{"formula": "Li3CoO4", "sg": "Cmmm", "xc": "HISS", "remark": "not the ground state; doubtful", "hole effective mass m_h* harmonically averaged over directions [m_0]": 1.990}
{"formula": "K₃RbBeSb₂", "sg": "R3m", "xc": "DFT (PBEsol)", "remark": "doubtful", "hole effective mass m_h* harmonically averaged over directions [m_0]": 1.821}
{"formula": "La₂Ti₂GeO₉", "sg": "C2/m", "xc": "DFT (PBEsol)", "remark": "doubtful", "hole effective mass m_h* harmonically averaged over directions [m_0]": 3.621}
{"formula": "Na₂YAgBr₆", "sg": "R3", "xc": "DFT (LDA)", "remark": "doubtful", "hole effective mass m_h* harmonically averaged over directions [m_0]": 3.643}
{"formula": "SrBiBS4", "sg": "C2/m", "xc": "r2SCAN+D3(BJ)-ATM", "hole effective mass m_h* harmonically averaged over directions [m_0]": 0.645}
{"formula": "ordered Zn₀.₂₅Mg₀.₇₅Se₀.₂₅Te₀.₅S₀.₂₅", "sg": "Pm", "xc": "DFT (r2SCAN)", "hole effective mass m_h* harmonically averaged over directions [m_0]": 0.612, "maximum zone-centre phonon frequency ω_max of the modelled cell [cm^-1]": 324.8, "enthalpy of mixing ΔH_mix from the Pmm2 end members ZnMg₃SeTe₃ and ZnMg₃SeS₃ [meV per atom]": 23.47}
{"formula": "Mg₂Al₂S₂Se₃", "sg": "P3̄m1", "xc": "r2SCAN+D3(BJ)", "hole effective mass m_h* harmonically averaged over directions [m_0]": 0.586}
{"formula": "CdZn₂Te₃", "sg": "Cmc2₁", "xc": "DFT (r2SCAN)", "hole effective mass m_h* harmonically averaged over directions [m_0]": 0.281}
{"formula": "ordered Hf₀.₈Zr₀.₂SSe", "sg": "P3m1", "xc": "r2SCAN+D3(BJ)", "hole effective mass m_h* harmonically averaged over directions [m_0]": 0.285}
{"formula": "Zn₂SnS₄", "sg": "I4̄2m", "xc": "r2SCAN+D3(BJ)", "hole effective mass m_h* harmonically averaged over directions [m_0]": 0.613}
{"formula": "ordered FrRb₃Te₀.₅Se₁.₅", "sg": "Fmm2", "xc": "DFT (r2SCAN)", "hole effective mass m_h* harmonically averaged over directions [m_0]": 1.954, "maximum zone-centre phonon frequency ω_max of the modelled cell [cm^-1]": 101.7, "enthalpy of mixing ΔH_mix from the P4̄m2 end members FrRb₃Te₂ and FrRb₃Se₂ [meV per atom]": 4.742}
{"formula": "LuLiSSe", "sg": "R-3m", "xc": "DFT (r2SCAN)", "hole effective mass m_h* harmonically averaged over directions [m_0]": 0.585}
{"formula": "LuTaO₄ (lutetium tantalate)", "sg": "I4₁/a", "xc": "DFT (r2SCAN)", "hole effective mass m_h* harmonically averaged over directions [m_0]": 2.031, "maximum zone-centre phonon frequency ω_max of the modelled cell [cm^-1]": 815.9}
{"formula": "Sr2Zn2O2SeTe", "sg": "P3m1", "xc": "DFT (PBEsol)", "hole effective mass m_h* harmonically averaged over directions [m_0]": 0.304, "Hill shear modulus [GPa]": 27.53, "isotropic Young's modulus in the Voigt–Reuss–Hill (VRH) scheme [GPa]": 70.99, "C11 [GPa]": 106.3, "C12 [GPa]": 49.02}
{"formula": "MgCd₂SeTe₂", "sg": "Cm", "xc": "r2SCAN+rVV10", "hole effective mass m_h* harmonically averaged over directions [m_0]": 0.313}
{"formula": "MgCr₂SnO₆", "sg": "R3", "xc": "AM05", "remark": "doubtful", "hole effective mass m_h* harmonically averaged over directions [m_0]": 3.139}
{"formula": "Cs6OPo2", "sg": "P-3m1", "xc": "DFT (r2SCAN)", "remark": "doubtful", "hole effective mass m_h* harmonically averaged over directions [m_0]": 1.287}
{"formula": "Ba2SnS3", "sg": "C2/c", "xc": "hybrid DFT (HSE06)", "hole effective mass m_h* harmonically averaged over directions [m_0]": 0.812}
{"formula": "Hg₃GeSe₄", "sg": "C2", "xc": "DFT (LDA)", "hole effective mass m_h* harmonically averaged over directions [m_0]": 0.690}
{"formula": "Hg₂Cd₄SeTe₅", "sg": "P3m1", "xc": "DFT (r2SCAN)", "hole effective mass m_h* harmonically averaged over directions [m_0]": 0.104}
{"formula": "AgAuCd₂Ga₂Te₆", "sg": "P1", "xc": "hybrid DFT (HSE06)", "remark": "doubtful", "hole effective mass m_h* harmonically averaged over directions [m_0]": 0.135}
{"formula": "CaBi₂ZrO₆", "sg": "R3̄", "xc": "DFT (PBEsol)", "hole effective mass m_h* harmonically averaged over directions [m_0]": 1.390, "Hill shear modulus [GPa]": 48.42, "isotropic Young's modulus in the Voigt–Reuss–Hill (VRH) scheme [GPa]": 122.0, "C11 [GPa]": 169.8, "C12 [GPa]": 75.75}
{"formula": "YScInN3", "sg": "Imm2", "xc": "DFT (PBEsol)", "remark": "doubtful", "hole effective mass m_h* harmonically averaged over directions [m_0]": 0.612}
{"formula": "Cs₃AgO₂", "sg": "Ibam", "xc": "MS0", "remark": "doubtful", "hole effective mass m_h* harmonically averaged over directions [m_0]": 2.981}
{"formula": "BaMgTe₂", "sg": "Cmcm", "xc": "DFT (PBEsol)", "hole effective mass m_h* harmonically averaged over directions [m_0]": 0.421}
{"formula": "RbLi2Sb", "sg": "R-3m", "xc": "MN15-L", "hole effective mass m_h* harmonically averaged over directions [m_0]": 0.371}
{"formula": "Lu2S2Te", "sg": "Immm", "xc": "LMBJ", "remark": "doubtful", "hole effective mass m_h* harmonically averaged over directions [m_0]": 1.749}
{"formula": "Ba3Mg3SbAs2H3", "sg": "R3", "xc": "r2SCAN+D3(BJ)", "hole effective mass m_h* harmonically averaged over directions [m_0]": 0.612}
{"formula": "ordered Mg₀.₂₅Zn₀.₂₅Cd₀.₂₅Hg₀.₂₅Se", "sg": "I4̄", "xc": "LAK", "hole effective mass m_h* harmonically averaged over directions [m_0]": 0.326}
{"formula": "Cu₃ScAl₂O₆", "sg": "C2/m", "xc": "DFT (LDA)", "remark": "doubtful", "hole effective mass m_h* harmonically averaged over directions [m_0]": 3.322}
{"formula": "ordered Si₀.₅Ge₀.₅N", "sg": "Pmn2₁", "xc": "hybrid DFT (HSE06)", "hole effective mass m_h* harmonically averaged over directions [m_0]": 0.362, "enthalpy of mixing ΔH_mix from the Pnnm end members SiN and GeN [meV per atom]": -14.47}
{"formula": "Ag2ZnGeSe3S", "sg": "Cm", "xc": "hybrid DFT (HSE06)", "hole effective mass m_h* harmonically averaged over directions [m_0]": 0.303, "enthalpy of mixing ΔH_mix from the I4̄2m end members Ag₂ZnGeS₄ and Ag₂ZnGeSe₄ [meV per atom]": 2.893}